Simulation summary

## monoclinic Cs3Rb5O4 (Cm, no. 8), ordered Cm structure with 58% unlike-atom pairs
PBEsol results
a-axis length: 13.89 Å
unit cell dimension b: 8.297 Å
lattice parameter c: 8.182 Å
density ρ: 3.790 g/cm3
mean nearest-neighbour (NN) spacing: 2.743 Å
β (conventional cell): 124.2 °

## Th2SbN2 (I4/mmm)
r2SCAN results
a-axis length: 4.051 Å
lattice parameter c: 13.90 Å
density ρ: 8.938 g/cm3
mean nearest-neighbour (NN) spacing: 2.603 Å
smallest first-neighbour distance of antimony: 3.684 Å
d_max from Sb to its first coordination shell: 4.051 Å
observed: a = 4.049, c = 13.57 Å ((Na,Bi)2O2Cl type), density 9.17 g/cm³ (U2N2Sb type, X-ray density)

## orthorhombic Na2GdSi4 (Ima2, no. 46)
PBE+U results
a-axis length: 8.960 Å
unit cell dimension b: 17.01 Å
lattice parameter c: 8.092 Å

## rhombohedral Mg5Zn3O8 (R3m, no. 160)
PBE results
a-axis length: 3.012 Å
lattice parameter c: 60.31 Å
density ρ: 4.684 g/cm3
mean nearest-neighbour (NN) spacing: 2.138 Å
smallest first-neighbour distance of oxygen: 2.107 Å
d_max from O to its first coordination shell: 2.201 Å

## monoclinic MgSiO3 (Cm, no. 8), (100)-plane biaxial strain: -1.5%
PBEsol results
a-axis length: 12.64 Å
unit cell dimension b: 2.770 Å
lattice parameter c: 5.897 Å
density ρ: 3.316 g/cm3
mean nearest-neighbour (NN) spacing: 1.739 Å
smallest first-neighbour distance of magnesium: 1.822 Å
observed: unstrained MgSiO3 (enstatite, orthorhombic, Pbca): density 3.2 g/cm³

## CuZn2InSe4 (I-42m), at 1 GPa
PBE results
a-axis length: 5.768 Å
lattice parameter c: 11.56 Å
density ρ: 5.395 g/cm3
mean nearest-neighbour (NN) spacing: 2.461 Å
smallest first-neighbour distance of selenium: 2.420 Å
d_max from Se to its first coordination shell: 2.625 Å

## tetragonal CuO (P4_2/mmc, no. 131), (001)-plane biaxial strain: +0.75%
PBE results
a-axis length: 2.975 Å
lattice parameter c: 5.133 Å
density ρ: 5.817 g/cm3
mean nearest-neighbour (NN) spacing: 1.964 Å
smallest first-neighbour distance of copper: 1.964 Å
d_max from Cu to its first coordination shell: 1.964 Å
observed: unstrained CuO (monoclinic, C2/c): density 6.45 g/cm³ (293 K)

## rock-salt TaC (Fm-3m, no. 225), +1.5% uniaxial strain parallel to [111]
PBEsol results
a-axis length: 4.453 Å
density ρ: 14.52 g/cm3
mean nearest-neighbour (NN) spacing: 2.227 Å
smallest first-neighbour distance of carbon: 2.227 Å
d_max from C to its first coordination shell: 2.227 Å
⟨ε⊥⟩: -0.426 %
observed: unstrained TaC (face-centred cubic, Fm-3m): a = 4.455 Å; unstrained TaC (rock salt, Fm-3m): density 14800 kg/m³, or 14.8 g/cm³

## monoclinic MoSeTe (P2_1/m, no. 11)
PBE+D3(BJ) results
a-axis length: 6.290 Å
unit cell dimension b: 3.284 Å
lattice parameter c: 13.15 Å
density ρ: 7.497 g/cm3
mean nearest-neighbour (NN) spacing: 2.603 Å
β (conventional cell): 99.32 °

## TiNiGe2 (Pmn21)
PBEsol results
a-axis length: 3.876 Å
unit cell dimension b: 5.760 Å
lattice parameter c: 5.128 Å
density ρ: 7.305 g/cm3
mean nearest-neighbour (NN) spacing: 2.444 Å

## trigonal WSSe (P3m1, no. 156), (0001)-plane biaxial strain: +0.8%
PBE+D3(BJ) results
a-axis length: 3.239 Å
lattice parameter c: 24.83 Å
density ρ: 8.684 g/cm3
mean nearest-neighbour (NN) spacing: 2.467 Å
smallest first-neighbour distance of sulfur: 2.418 Å
d_max from S to its first coordination shell: 2.427 Å

## trigonal CuGaO2 (P3m1, no. 156), under an applied pressure of 4 GPa
PBE results
a-axis length: 3.187 Å
lattice parameter c: 5.469 Å
density ρ: 5.706 g/cm3
mean nearest-neighbour (NN) spacing: 1.907 Å
smallest first-neighbour distance of oxygen: 1.825 Å
d_max from O to its first coordination shell: 2.018 Å
observed: CuGaO2 (R-3m) at ambient pressure: density 6.034 g/cm³ (X-ray)

## monoclinic TaNbO5 (P2/m, no. 10), (100)-plane biaxial strain: -0.5%
r2SCAN results
a-axis length: 6.242 Å
unit cell dimension b: 3.768 Å
lattice parameter c: 7.304 Å
density ρ: 6.840 g/cm3
mean nearest-neighbour (NN) spacing: 1.946 Å
smallest first-neighbour distance of oxygen: 1.916 Å

## Ba2ZrPbO6 (Fm-3m), -2% biaxial strain in the (111) plane
PBEsol results
a-axis length: 8.385 Å
density ρ: 7.545 g/cm3
mean nearest-neighbour (NN) spacing: 2.239 Å
smallest first-neighbour distance of barium: 2.928 Å
d_max from Ba to its first coordination shell: 3.013 Å
strain perpendicular to the (111) plane: 1.700 %

## Cu2CdSnO4 (I4mm), at 15 GPa
r²SCAN+D3(BJ) results
a-axis length: 5.431 Å
lattice parameter c: 5.916 Å
density ρ: 8.036 g/cm3
mean nearest-neighbour (NN) spacing: 2.018 Å
relative volume variation: -12.06 %

## Na6CS (R-3m)
PBEsol results
a-axis length: 4.808 Å
lattice parameter c: 23.31 Å
density ρ: 1.943 g/cm3
mean nearest-neighbour (NN) spacing: 2.708 Å

## rhombohedral PdAg4Cd2Zn (R-3m, no. 166)
PBE results
a-axis length: 4.638 Å
lattice parameter c: 22.99 Å
density ρ: 9.633 g/cm3
mean nearest-neighbour (NN) spacing: 2.806 Å

## monoclinic ScAl2BN4 (Cm, no. 8), under an applied pressure of 6 GPa
r2SCAN results
a-axis length: 10.67 Å
unit cell dimension b: 2.887 Å
lattice parameter c: 4.641 Å
density ρ: 3.860 g/cm3
mean nearest-neighbour (NN) spacing: 1.755 Å
mean bond length between the Sc site and its 3 nearest neighbours: 2.146 Å

## trigonal LaYO3 (P3m1, no. 156), under an applied pressure of 10 GPa
PBEsol results
a-axis length: 3.732 Å
lattice parameter c: 5.665 Å
density ρ: 6.704 g/cm3
mean nearest-neighbour (NN) spacing: 2.270 Å

## Y2HfGeO7 (Cm), +0.8% uniaxial strain along [010]
PBEsol results
a-axis length: 6.844 Å
unit cell dimension b: 9.333 Å
lattice parameter c: 5.259 Å
density ρ: 5.458 g/cm3
mean nearest-neighbour (NN) spacing: 1.908 Å
smallest first-neighbour distance of germanium: 1.748 Å

## trigonal SnSi7C8 (P3m1, no. 156), -1% uniaxial strain parallel to [0001]
PBEsol results
a-axis length: 3.140 Å
lattice parameter c: 20.43 Å
density ρ: 3.917 g/cm3
mean nearest-neighbour (NN) spacing: 1.885 Å
smallest first-neighbour distance of silicon: 1.838 Å
d_max from Si to its first coordination shell: 1.913 Å

## rhombohedral Ta2Nb3N5 (R-3m, no. 166)
PBE results
a-axis length: 3.128 Å
lattice parameter c: 38.22 Å
density ρ: 10.93 g/cm3
mean nearest-neighbour (NN) spacing: 2.198 Å

## WS2, sheet
PBE results
a-axis length: 3.186 Å
mean nearest-neighbour (NN) spacing: 2.420 Å
thickness between the outermost atoms: 3.146 Å
smallest first-neighbour distance of sulfur: 2.420 Å
d_max from S to its first coordination shell: 2.420 Å

## alpha-NaAlH4, (001)-plane biaxial strain: -4.5%
PBE results
a-axis length: 4.773 Å
lattice parameter c: 11.47 Å
density ρ: 1.373 g/cm3
mean nearest-neighbour (NN) spacing: 1.739 Å
smallest first-neighbour distance of aluminum: 1.632 Å
d_max from Al to its first coordination shell: 1.632 Å
observed: unstrained NaAlH4 (I41/a): a = 5.021, c = 11.346 Å; unstrained NaAlH4 (tetragonal, I41/a): density 1.28 g/cm³